DFT results

polar orthorhombic (Pca21) ZrO2 with Ba on 6.25% of the cation sites and compensating vacancies on 3.12% of the O sites, (001) film at 0% biaxial strain, one quasi-random Zr30Ba2O62 cell by r2SCAN+rVV10 (remark: not checked against measurements) => unit-cell edge length a 5.315 Å, b-axis lattice constant 5.056 Å, c 5.143 Å
N2H4 on Ru(0001) in the presence of preadsorbed acac (2.5 ligands/nm²), 1.59 nm² cell, acac: acetylacetonate by rev-vdW-DF2 => minimum bond length from adsorbed-species nitrogen to surface ruthenium 2.13 Å, maximum N–H bond distance in the adsorbate 1.04 Å, internal N-N bond length of the adsorbate 1.46 Å
dehydrated amorphous SiO2 surface exposing strained silicon atoms and bearing 1.4 free OH groups per square nanometer, surface O atom (bonded to Si, and to Mg of the adsorbate; 0.8 Å below the adsorbate-free surface's top heavy atom) beside reacted MgCp2 (split into C5H5Mg (on O) and C5H5 (on Si)), coverage 0.69 per nm² by HSE06 ΔSCF on r2SCAN+rVV10 geometries (remark: its lab check passed, but had no case like this; one small patch, and a learned potential made the glass; the surface is metastable, as it has a lower form; other products may be lower) => O 1s core ionization energy (relative to the vacuum level of the surface with no adsorbate, calibrated using one experimental peak) 536.16 eV, O 1s chemical shift referenced to the substrate's own O 1s line -2.00 eV
atomic N adsorbed on Mo(321) precovered with 9.0 C per nm², 1.11 nm² cell by rev-vdW-DF2 (remark: the surface itself rearranges; the search may have missed a lower arrangement of the layer; may include a further rebuilding of the surface) => minimum bond length from adsorbed-species nitrogen to surface molybdenum 1.85 Å
clean Ge(001)-2×1, reaction Si3H8(g) → SiH(SiH3)2* + H* (dissociative adsorption) at the two atoms of one dimer (bare Ge and bare Ge), 2.56 nm² cell by r2SCAN+rVV10 (remark: this method missed its lab check on barriers) => activation barrier from the adsorbed state 0.47 eV, apparent barrier referenced to separated reactants -0.28 eV, backward reaction barrier 1.77 eV, max(E_j − E_i) over all states i and later states j of the reaction path 0.47 eV
cubic Al (Fm-3m), cleavage through a sheet of Sb on Al sites in the (111) plane, 3.63 Sb per nm² or 1 per 4 primitive cells of the plane, neutral cell, cut between atomic planes 2.30 Å apart, with Sb in the crystal before cleaving by r²SCAN => QTAIM atomic charge q(Sb) -1.72 e, closest Sb-Al contact 2.82 Å, elongation along the sheet normal 0.17 Å
HF + Ti(OH)3(OTiF3) reaction yielding TiF4 + Ti(OH)4 in water, undissociated molecules at 1 mol/L in pure water, no explicit solvent by DLPNO-CCSD(T)/CBS//B3LYP-D4 plus ωB97M-V/SMD solvation (remark: checked against only a few measurements; the continuum hydrates HF too weakly) => G(products) − G(reactants) at 25 °C 2.0 kJ/mol
antipolar orthorhombic (Pbca) HfO2 with Ca on 3.12% of the cation sites and compensating vacancies on 1.56% of the O sites, clamped to the polar phase's (111) plane at +3% biaxial strain, in its own lowest orientation, one quasi-random Hf31CaO63 cell by r2SCAN+rVV10 (remark: not checked against measurements) => calculated electronic band gap (counting any defect levels) 4.66 eV
gaseous CoO(OH)⁻, quartet, anion of: hydroxooxocobalt by ωB97X-D3(BJ) => shortest centre–ligand Co–O bond distance 1.660 Å, maximum centre-to-ligand Co–O distance 1.849 Å, O–Co–O angle 179 degrees
gaseous AsO(OH)⁻, doublet, anion of: hydroxooxoarsenic by ωB97X-D3(BJ) => shortest centre–ligand As–O bond distance 1.675 Å, maximum centre-to-ligand As–O distance 1.870 Å, O–As–O angle 100 degrees
initially clean TiN(100) surface with Cl added to a coverage of 5.6 × 10¹⁴ cm⁻², recoil ejection of Cl from the surface, kick along the outward normal to the Cl atom, which has 1 Cl-Ti bond to the surface and is outermost, 0.71 nm² cell at 0 K, one trajectory after a recoil of 4.23 eV by r2SCAN molecular dynamics => out-of-plane kinetic energy of the chlorine atom at 12.9 fs 3.21 eV, out-of-plane kinetic energy of the chlorine atom at 24.48 fs 2.22 eV, out-of-plane kinetic energy of the chlorine atom at 40.99 fs 1.34 eV, out-of-plane kinetic energy of the chlorine atom at 60.64 fs 0.84 eV, out-of-plane kinetic energy of the chlorine atom at 88.71 fs 0.59 eV
amorphous SiO2 with one OH group per six Si atoms (Si36O75H6 model), reaction Si-O + NH3 → Si-NH2 + H-O of one molecule with one Si-O bond, at one 1.63 Å bond picked for a low transition state, with the attacked Si bonded to 4 O, and the leaving O to 2 Si at an angle of 138° to the bond by r2SCAN on r2SCAN+rVV10 geometries (remark: not checked against measurements; the glass is a bond-switching model) => insertion energy of the intact molecule from the gas phase to a site beside the bond in the empty glass -0.33 eV
hcp Zr (21-34) twin boundary by r²SCAN (remark: this method missed its lab check; may depend on the cell's size) => GB energy 0.66 J/m^2, ΔV/A 0.06 Å
gas-phase dissociative electron attachment e⁻ + Te(NH2)(NEtMe) → Te(NEtMe) + NH2⁻ by r2SCAN-D4//ωB97X-D3(BJ) (remark: not checked against measurements) => thermochemical onset at 0 K 1.46 eV
ScSi (Cmcm), 0.2 at.% excess Si by PBEsol + dilute-defect thermodynamics (remark: the same calculation in r2SCAN missed its lab check on diffusion in compounds; a lower path may exist) => apparent c-axis diffusion activation energy at 300 °C, Si antisite–vacancy complex mechanism, formation plus migration 2.51 eV
180° DW on (010) in o-Zr0.750Ti0.250O2 (Pca21), with the tetragonal pattern reversed and the polar layers in register, which is locally Pbca, one random arrangement of 168 sites by r2SCAN+rVV10 (remark: not checked against measurements) => areal energy density of the domain wall 35 mJ/m², mean barrier for the wall to move one step, held flat (with oxygen crossing the cation plane) 214 mJ/m²
polar orthorhombic (Pca21) Hf0.5Zr0.5O2 with Gd on 18.8% of the cation sites and compensating vacancies on 4.69% of the O sites, stress-free, one quasi-random Hf13Zr13Gd6O61 cell, single domain, axis 1 the long one and 3 along the polarization as counted from fluorite by GGA-PBEsol (remark: not checked against measurements; the polar phase is strongly distorted; a more distorted form of the stress-free polar phase is lower) => elastic stiffness coefficient c11 (Voigt notation) 307 GPa, elastic stiffness coefficient c22 (Voigt notation) 360 GPa, elastic stiffness coefficient c33 (Voigt notation) 349 GPa, elastic stiffness coefficient c23 (Voigt notation) 131 GPa, elastic stiffness coefficient c13 (Voigt notation) 106 GPa, elastic stiffness coefficient c12 (Voigt notation) 132 GPa
gas-phase dissociation NHtBu → NtBu + H, parent molecule: tert-butylaminyl radical by B2GP-PLYP-D3(BJ)//ωB97X-D3(BJ) (remark: not checked against measurements) => bond dissociation energy at 0 K 3.57 eV
Co(CO)3(NO) adsorbed on Co/Si-terminated CoSi(100) by detailed balance with unit sticking on optB88-vdW//rev-vdW-DF2 (remark: the same calculation in rev-vdW-DF2 missed its lab check on binding energies; a pose with a barely broken bond is lower; some starts fell apart, so it may be short-lived) => log10(k_d/s⁻¹) for desorption at 200 °C -1.1, log10(k_d/s⁻¹) for desorption at 300 °C 2.3, log10(k_d/s⁻¹) for desorption at 400 °C 4.8
an O vacancy in amorphous In-Ga-Zn oxide (In:Ga:Zn = 1:3:2), 168-atom sample no. 1, Fermi level at the conduction band minimum, against ½O2 by DD-PBE0 (remark: a learned potential made the glass; not checked against measurements) => formation energy of the most favorable site in the 0 charge state 2.94 eV
one H atom captured in an O vacancy in a-InGaZnO_x (In:Ga:Zn = 1:1:2), mean over 3 sites with 2 In + 2 Zn around the site by HSE (remark: a learned potential made the glass; not checked against measurements) => lowest barrier for a single H hop between metal atoms, charge state +1 2.11 eV
pair of neutral C and Si atoms in vacuum, lowest electronic state found, relative to the separate atoms by scalar-relativistic PBE0 (remark: not checked against measurements) => pair potential V(r) at r = 1.3 Å 0.664 eV, pair potential V(r) at r = 1.4 Å -1.890 eV, pair potential V(r) at r = 1.5 Å -3.466 eV
adsorbed BH on the (0001) surface of cobalt, 0.85 nm² cell by optB88-vdW//rev-vdW-DF2 (remark: not checked against measurements; lies above a mixture of thinner and denser layers in rev-vdW-DF2) => E_f per adsorbate at 9.4 nm⁻² (average, referenced to BH3(g) and H2(g)) -1.34 eV, E_f per adsorbate at 16.5 nm⁻² (average, referenced to BH3(g) and H2(g)) -1.30 eV
underdense amorphous InGaZnO4 of density 4.75 g/cm³, In atom (bonded to 5 O at 2.05 to 2.41 Å), defect-free, quenched sample 6 by LAK on r2SCAN geometries (remark: such values missed their lab check, which had only other elements; a learned potential made the glass; the sign means little, as η is near 1) => C_Q(¹¹⁵In) -254 MHz